{"formula": "HfZrTaTe6", "sg": "Cm", "xc": "SevenNet-0 (machine-learned potential)", "remark": "doubtful: it includes the strain energy of another functional's geometry", "E_mix (ref. Hf2TaTe6 and Zr2TaTe6, both C2/m) [meV atom⁻¹]": -0.039}